First-principles data

[r2SCAN meta-GGA] orthorhombic Ca2Mg2CuSe5 in Imm2: mean interatomic distance between calcium and its 6 nearest neighbouring atoms = 2.880 Å
[r2SCAN meta-GGA] tetragonal Ag6InAu in P4/mmm: mass per unit volume = 11.14 g/cm^3, mean nearest-neighbor separation = 2.916 Å, mean interatomic distance between indium and its 12 nearest neighbouring atoms = 2.947 Å, mean interatomic distance between gold and its 12 nearest neighbouring atoms = 2.923 Å
[r2SCAN meta-GGA] LuAgTe2 in P-3m1, As substituting for Te, 1 in 18: theoretical largest Eg near the Fermi energy = 0.984 eV, theoretical energy separation between the highest filled and lowest empty states = 0.000 eV
[PET-OMat-S (machine-learned potential)] rhombohedral Ta2PdC in R-3m, neutral N in an interstitial position, 28-atom supercell, referenced to the pure elements: defect formation enthalpy ΔHf = -0.04 eV
[r2SCAN meta-GGA] Sr2InSbO6 in P21/c, neutral In-on-Sb antisite, 40-atom cell, from the pure elements (remark: doubtful): defect formation enthalpy ΔHf = 4.51 eV
[DFT (PBEsol)] TiAl in R-3m: density of electronic states g(E) within roughly 0.2 eV on either side of the Fermi level = 1.130 states/eV per atom, mean Fermi speed = 3.069 10⁵ m/s
[HSE06 hybrid DFT] hexagonal LaMn3Ge2(10-10) surface in P63/mmc, 3.5 Å slab: theoretical E_gap = 0.00 eV
[HISS+SOC] BaMgBiF in P4/nmm, (100) surface, 11.6 Å film: ionization energy = 3.38 eV